Relaxed structures from a DFT study of Zn on Al's site near the interface of amorphous Al2O3 on amorphous InGa3Zn2O8

They can include metastable forms and reference structures, such as a clean host or a free molecule. Learned potentials proposed many of the starting structures, and made any amorphous part.

A periodic cell (Al51Ga30In10O158Zn21, charge -1), relaxed in HSE06:
270
Lattice="11 0 0 0 11 0 0 0 25.3497" pbc="T T T"
Ga 8.417 4.026 0.205
O 7.882 9.355 0.217
In 2.495 3.895 0.29
O 0.295 9.999 0.288
Zn 7.469 0.267 0.715
Zn 3.579 0.762 0.683
Ga 5.555 5.212 0.941
O 5.888 7.125 0.855
Ga 9.6 9.148 0.938
Ga 3.302 7.299 0.994
O 3.695 5.478 1.051
O 8.961 5.574 1.132
O 5.769 3.154 1.185
O 1.483 7.811 1.217
In 10.977 6.266 1.28
Zn 10.917 3.013 1.538
O 8.96 2.925 1.571
O 0.307 1.117 1.675
O 2.94 2.38 1.668
O 3.28 10.213 1.764
Zn 1.438 9.819 1.887
O 8.962 10.586 2.148
O 6.262 0.359 2.232
O 0.643 4.564 2.4
O 9.875 7.865 2.365
Ga 6.041 2.116 2.629
O 3.937 7.839 2.667
O 5.973 5.447 2.795
Zn 8.339 6.452 2.797
Ga 10.28 0.487 3.073
Ga 5.63 7.268 3.128
O 7.269 8.001 3.238
Zn 8.7 3.682 3.284
Ga 2.798 2.096 3.449
Ga 3.854 9.98 3.465
In 7.289 10.017 3.504
O 0.359 9.944 3.58
O 7.275 2.473 3.943
O 4.639 2.567 3.863
Zn 4.752 4.605 3.946
O 0.982 6.813 3.912
Ga 10.743 8.165 3.974
O 2.849 0.441 4.147
Ga 1.227 4.891 4.102
O 9.973 1.886 4.268
O 8.697 5.248 4.318
Zn 2.869 7.175 4.266
O 5.41 9.832 4.406
O 1.72 3.002 4.583
O 3.073 5.228 4.677
O 5.044 7.232 5.031
O 2.945 8.985 4.96
O 8.597 10.706 4.987
Zn 1.587 10.401 5.11
Ga 8.288 1.545 5.22
Ga 5.449 2.476 5.572
O 10.061 8.08 5.649
O 5.882 4.275 5.651
O 0.505 4.743 5.842
Zn 10.693 2.947 5.852
Ga 4.603 8.865 5.915
O 6.624 1.196 6.133
In 7.79 4.987 6.212
Zn 4.793 5.944 6.394
O 8.752 2.87 6.507
In 2.426 3.9 6.515
Zn 10.725 6.376 6.6
O 4.012 2.456 6.741
In 9.104 9.601 6.721
O 0.592 10.326 6.71
O 4.522 10.448 6.968
O 7.084 9.196 7.231
O 0.942 2.508 7.449
Ga 6.284 10.832 7.364
O 9.162 5.755 7.47
O 1.316 7.083 7.488
O 6.295 6.054 7.629
O 3.635 5.117 7.723
O 4.219 8.047 7.726
Zn 1.492 0.646 7.76
Ga 0.848 8.777 7.781
O 8.858 0.277 8.101
Ga 4.423 1.928 8.447
In 8.025 2.226 8.491
O 10.109 8.866 8.485
Ga 3.854 9.775 8.629
O 6.103 1.168 8.7
Zn 2.858 6.716 8.709
In 6.17 7.838 8.77
O 3.136 0.729 8.863
Ga 5.406 4.851 8.899
O 2.047 9.496 8.924
O 7.09 4.01 8.998
Ga 0.351 2.755 9.223
Zn 8.753 5.146 9.237
O 9.631 3.235 9.54
O 4.465 3.31 9.641
O 5.459 9.7 9.61
O 0.253 0.885 9.702
O 1.592 3.961 9.848
Ga 9.586 10.961 9.809
O 4.839 6.31 9.948
Ga 9.489 7.925 9.933
O 7.771 7.32 9.966
Zn 1.933 0.033 10.349
O 10.052 6.246 10.364
Zn 6.279 0.245 10.555
O 8.202 1.032 10.566
O 2.095 6.9 10.641
Ga 3.065 3.345 10.831
O 9.769 9.491 11
In 0.705 5.394 11.2
O 2.98 9.782 11.337
O 2.443 1.732 11.491
In 9.159 2.602 11.696
Zn 7.821 6.321 11.75
Ga 4.418 6.363 11.754
Ga 2.185 8.272 11.904
O 3.56 4.655 12.042
O 5.313 0.996 12.067
O 10.994 3.528 12.062
O 8.169 4.448 12.11
O 6.056 6.932 12.392
Zn 3.674 0.126 12.536
O 10.29 1.047 12.806
Ga 1.068 1.516 12.772
Ga 9.84 9.121 12.866
O 3.479 7.45 12.981
O 8.481 7.86 12.96
O 0.609 8.329 12.982
O 0.62 5.649 13.281
Ga 6.189 1.827 13.413
O 1.96 0.031 13.494
O 8.026 2.076 13.601
Ga 6.721 8.241 13.553
O 5.989 3.639 13.662
Zn 4.119 4.121 13.778
Al 7.819 4.085 13.807
O 6.56 10.033 13.809
Al 0.17 4.045 13.852
O 1.407 2.763 14.01
Al 0.686 7.066 14.265
O 9.522 3.969 14.542
O 9.709 10.035 14.458
Ga 9.45 0.95 14.582
O 7.481 5.63 14.718
Al 3.735 7.483 14.829
O 4.197 5.688 15.024
O 5.524 1.347 15.123
O 5.752 7.609 15.094
O 3.4 9.294 15.072
Al 2.029 10.45 15.129
O 2.08 6.799 15.248
O 10.323 7.303 15.314
Al 6.486 10.833 15.348
O 3.315 3.426 15.531
Al 5.885 5.781 15.604
O 0.818 4.291 15.747
Al 8.756 6.514 15.68
Al 1.525 2.494 15.797
Al 2.502 5.121 15.841
O 8.073 0.391 15.93
O 10.583 1.906 15.866
O 2.346 0.925 16.024
Al 9.961 9.005 15.981
O 0.716 9.623 16.014
O 8.266 8.233 16.056
Al 4.832 2.693 16.167
Al 9.893 3.607 16.355
O 5.892 4.108 16.439
O 5.751 9.786 16.542
Al 6.624 8.202 16.742
Al 4.083 9.326 16.726
O 9.029 5.189 16.81
O 8.213 2.884 17.009
O 4.016 7.613 16.977
O 6.732 6.376 17.142
Al 7.412 4.438 17.336
Al 8.062 1.225 17.495
O 4.414 1.909 17.65
O 2.503 5.308 17.584
O 2.918 10.143 17.639
O 1.69 2.544 17.735
Al 1.148 9.593 17.757
Al 2.775 0.989 17.887
O 10.233 9.195 18.041
O 10.571 3.521 18.123
Al 2.87 6.957 18.142
O 1.374 7.902 18.245
O 6.646 0.604 18.358
O 9.47 0.875 18.502
Al 0.062 1.813 18.488
Al 1.331 4.277 18.515
O 6.921 8.504 18.468
O 0.99 0.205 18.563
Al 7.352 6.789 18.929
O 9.101 6.893 19.037
O 7.401 4.78 19.062
Zn 9.49 4.883 19.14
Al 10.823 7.364 19.108
Al 5.215 1.523 19.205
O 0.456 5.656 19.326
Al 9.559 10.285 19.33
Al 6.474 10.024 19.386
O 3.487 0.892 19.647
O 4.808 9.331 19.629
O 3.619 6.758 19.701
O 2.29 4.051 20.049
O 0.626 1.937 20.208
O 6.001 2.863 20.176
O 6.092 6.467 20.16
O 8.067 10.063 20.218
Al 1.111 0.173 20.448
Al 6.188 4.694 20.513
O 5.771 0.405 20.626
Al 5.002 7.825 20.621
O 2.203 9.737 20.603
Al 3.89 10.444 20.677
Al 3.082 5.478 20.773
O 0.159 7.672 20.806
O 10.537 10.407 20.759
O 9.736 4.654 21.009
Al 1.544 2.976 21.253
Al 0.176 5.793 21.407
Al 6.591 1.742 21.485
O 4.506 4.649 21.457
Al 1.793 8.164 21.553
O 6.322 8.605 21.614
O 1.923 6.308 21.766
O 3.701 8.159 21.887
Al 7.728 9.511 21.876
O 8.28 2.181 21.99
O 7.184 4.781 22.062
O 1.134 0.44 22.246
O 2.907 2.361 22.23
Al 8.739 3.921 22.178
O 0.777 4.047 22.351
O 4.021 10.847 22.512
Al 10.748 10.201 22.56
Al 4.273 3.374 22.661
O 9.235 9.042 22.695
O 5.728 2.397 22.872
O 7.18 10.992 22.873
Al 2.612 0.791 23.038
O 10.388 6.095 23.029
O 0.949 8.904 23.075
Al 8.47 1.194 23.482
Al 6.68 5.748 23.454
Al 9.479 7.471 23.543
Al 4.297 7.911 23.501
O 5.139 6.426 23.596
Al 5.47 10.727 23.56
O 10.05 0.479 23.838
O 9.306 3.881 23.891
Al 0.057 4.417 23.885
O 7.77 7.071 23.948
O 5.487 9.086 24.203
O 4.146 3.479 24.411
O 2.151 0.661 24.692
O 2.958 8.042 24.655
Al 5.793 2.549 24.776
O 6.727 4.559 24.834
Al 1.122 8.476 24.809
O 5.178 0.821 24.916
O 7.589 1.835 24.859
O 0.54 2.793 24.976
O 10.35 7.812 25.05
Al 6.739 8.115 25.037
O 1.032 5.303 25.071
Al 0.433 0.9 25.162

A periodic cell (Al51Ga30In10O158Zn21, charge +1), relaxed in HSE06:
270
Lattice="11 0 0 0 11 0 0 0 25.3497" pbc="T T T"
Ga 8.375 3.991 0.215
O 7.874 9.374 0.235
O 0.319 9.971 0.291
In 2.506 3.905 0.386
Zn 7.529 0.315 0.724
Zn 3.585 0.726 0.701
O 5.612 7.16 0.663
Ga 5.527 5.224 0.954
Ga 3.441 7.33 0.995
Ga 9.599 9.139 0.963
O 3.675 5.463 1.129
O 8.967 5.542 1.116
O 5.77 3.189 1.19
O 1.534 7.768 1.212
In 0 6.244 1.298
O 8.942 2.902 1.587
Zn 10.894 2.946 1.646
O 0.33 1.068 1.734
O 2.959 2.344 1.682
O 3.303 10.152 1.747
Zn 1.459 9.744 1.906
O 8.982 10.585 2.145
O 6.268 0.365 2.203
O 0.701 4.518 2.381
O 9.873 7.842 2.367
Ga 6.037 2.113 2.616
O 3.955 7.836 2.741
O 5.989 5.519 2.779
Zn 8.32 6.448 2.761
Ga 10.295 0.434 3.131
O 7.236 8.029 3.056
Zn 8.661 3.7 3.281
Ga 5.622 7.292 3.32
Ga 2.816 2.055 3.463
Ga 3.871 9.916 3.457
In 7.286 10.025 3.476
O 0.378 9.892 3.594
O 7.273 2.461 3.934
O 4.647 2.563 3.856
Zn 4.763 4.593 3.899
O 0.953 6.769 3.888
Ga 10.728 8.129 3.982
O 2.877 0.39 4.133
Ga 1.257 4.855 4.097
O 9.994 1.872 4.281
O 8.681 5.273 4.296
Zn 2.812 7.164 4.27
O 5.428 9.786 4.405
O 1.756 2.986 4.591
O 3.102 5.242 4.666
O 8.617 10.696 4.949
O 2.965 8.942 4.996
O 5.151 7.235 5.139
Zn 1.617 10.369 5.115
Ga 8.3 1.54 5.206
Ga 5.469 2.473 5.56
O 5.896 4.274 5.611
O 10.054 8.058 5.653
O 0.523 4.729 5.835
Zn 10.692 2.943 5.862
Ga 4.612 8.86 5.956
O 6.641 1.186 6.125
In 7.796 5.008 6.197
Zn 4.8 5.871 6.395
O 8.744 2.888 6.482
In 2.433 3.876 6.525
Zn 10.747 6.361 6.603
O 4.037 2.448 6.737
In 9.101 9.591 6.694
O 0.623 10.324 6.71
O 4.529 10.449 6.988
O 7.089 9.185 7.232
O 0.947 2.497 7.443
Ga 6.3 10.827 7.361
O 9.17 5.764 7.46
O 1.316 7.086 7.51
O 6.307 6.018 7.633
Zn 1.524 0.648 7.745
O 3.634 5.094 7.726
O 4.226 8.051 7.753
Ga 0.867 8.787 7.789
O 8.858 0.284 8.054
Ga 4.441 1.918 8.442
In 8.022 2.224 8.445
O 10.113 8.901 8.467
O 6.117 1.156 8.698
Zn 2.899 6.723 8.666
Ga 3.865 9.778 8.659
In 6.177 7.819 8.765
O 3.141 0.739 8.885
Ga 5.441 4.831 8.919
O 7.114 3.991 9.045
O 2.057 9.49 8.956
Ga 0.358 2.747 9.216
Zn 8.776 5.133 9.218
O 9.63 3.217 9.496
O 4.493 3.293 9.648
O 5.469 9.68 9.636
O 0.253 0.882 9.702
Ga 9.595 10.938 9.748
O 1.629 3.945 9.812
O 4.873 6.296 9.936
O 7.79 7.277 9.949
Ga 9.499 7.899 9.872
O 10.123 6.249 10.301
Zn 1.921 0.051 10.354
Zn 6.288 0.232 10.555
O 8.215 0.991 10.551
O 2.228 6.906 10.661
Ga 3.088 3.336 10.819
O 9.768 9.468 10.949
In 0.785 5.424 11.114
O 2.977 9.833 11.369
O 2.45 1.758 11.55
In 9.124 2.592 11.615
Zn 7.759 6.304 11.717
Ga 4.352 6.384 11.712
O 10.969 3.546 11.918
Ga 2.208 8.31 11.902
O 3.535 4.663 12.031
O 5.323 1.008 12.067
O 8.192 4.452 12.113
O 6.008 6.933 12.374
Zn 3.672 0.171 12.556
O 10.3 1.151 12.829
Ga 1.09 1.549 12.83
Ga 9.825 9.065 12.767
O 8.457 7.83 12.945
O 0.617 8.31 12.946
O 3.462 7.466 13.007
O 0.669 5.615 13.233
Ga 6.185 1.845 13.409
Ga 6.691 8.244 13.505
O 1.955 0.072 13.555
O 8.025 2.115 13.614
Al 0.051 4.04 13.618
O 5.984 3.655 13.665
Al 7.813 4.079 13.795
Zn 4.121 4.152 13.758
O 6.559 10.032 13.799
O 1.29 2.874 14.066
Al 0.741 7.028 14.205
O 9.708 10.045 14.319
O 9.559 4.037 14.55
Ga 9.44 0.979 14.552
O 7.483 5.612 14.725
Al 3.737 7.491 14.832
O 4.21 5.701 15.034
O 5.538 1.351 15.125
O 5.783 7.615 15.087
O 3.358 9.29 15.107
O 10.334 7.279 15.194
Al 1.996 10.46 15.182
O 2.081 6.774 15.269
Al 6.499 10.838 15.331
O 3.314 3.423 15.51
Al 5.893 5.787 15.601
Al 8.79 6.481 15.623
Al 9.953 8.984 15.731
Al 1.477 2.508 15.835
O 8.107 0.364 15.909
O 10.562 1.921 15.877
Al 2.57 5.121 15.883
O 2.303 0.948 16.057
O 8.328 8.211 16.073
O 0.622 9.653 16.075
Al 4.829 2.694 16.16
O 0.887 4.271 16.152
Al 9.9 3.604 16.358
O 5.886 4.113 16.451
O 5.774 9.791 16.536
Al 6.647 8.208 16.72
Al 4.098 9.353 16.732
O 9.025 5.193 16.817
O 8.212 2.869 16.99
O 4.097 7.641 16.997
O 6.727 6.381 17.149
Al 7.414 4.417 17.317
Al 8.084 1.201 17.482
O 4.407 1.919 17.649
O 2.686 5.319 17.635
O 2.906 10.162 17.628
O 1.651 2.508 17.817
Al 1.144 9.604 17.814
Al 2.77 0.998 17.92
O 10.482 3.48 18.206
Al 1.262 4.305 18.206
Al 2.969 6.985 18.158
O 6.658 0.595 18.341
O 1.481 7.923 18.27
O 10.318 9.104 18.327
O 9.472 0.831 18.519
O 6.966 8.499 18.47
O 0.983 0.197 18.637
Al 0.048 1.79 18.583
O 0.221 5.797 18.554
Al 7.267 6.764 18.909
Al 10.834 7.483 19.028
O 7.484 4.812 19.056
Zn 9.527 4.987 19.051
Al 5.237 1.526 19.194
O 9.06 6.877 19.167
Al 6.484 10.036 19.396
Al 9.563 10.292 19.429
O 4.824 9.33 19.641
O 3.506 0.903 19.65
O 3.574 6.814 19.779
O 1.924 4.282 20.017
O 6.055 2.875 20.14
O 6.032 6.434 20.129
O 0.567 1.904 20.298
O 8.054 10.069 20.258
Al 1.087 0.153 20.527
Al 6.172 4.674 20.538
O 5.787 0.422 20.616
O 2.196 9.734 20.609
O 0.273 7.443 20.742
Al 4.992 7.829 20.662
Al 3.892 10.459 20.684
Al 3.024 5.485 20.762
O 9.868 4.683 20.919
O 10.53 10.359 20.855
Al 1.434 3.061 21.233
O 4.429 4.572 21.348
Al 6.614 1.757 21.492
Al 1.849 8.187 21.596
O 6.353 8.569 21.604
Al 0.172 5.781 21.689
O 1.941 6.299 21.891
O 3.7 8.236 21.908
Al 7.709 9.544 21.92
O 8.303 2.248 21.971
O 7.237 4.837 22.032
O 2.812 2.43 22.2
Al 8.815 4.002 22.154
O 1.126 0.397 22.314
O 0.692 4.062 22.446
O 4.013 10.928 22.494
Al 4.22 3.388 22.656
Al 10.729 10.199 22.653
O 5.705 2.449 22.844
O 9.2 9.057 22.752
O 7.168 0.066 22.857
O 10.143 6.101 23.047
Al 2.596 0.848 23.055
O 0.918 8.841 23.072
Al 6.662 5.775 23.444
O 5.086 6.378 23.356
Al 8.491 1.284 23.487
Al 4.309 7.899 23.505
Al 9.376 7.507 23.637
Al 5.449 10.789 23.554
O 10.027 0.486 23.887
O 9.298 3.786 23.897
O 7.679 7.114 24.021
Al 0.054 4.146 24.061
O 5.482 9.127 24.146
O 4.104 3.49 24.407
O 2.971 8.021 24.643
O 2.162 0.668 24.71
Al 5.761 2.587 24.77
O 6.699 4.591 24.823
Al 1.144 8.434 24.826
O 5.159 0.864 24.908
O 7.567 1.887 24.86
O 0.515 2.701 25.052
O 0.994 5.232 25.068
O 10.348 7.803 25.081
Al 6.681 8.19 25.074
Al 0.45 0.839 25.23
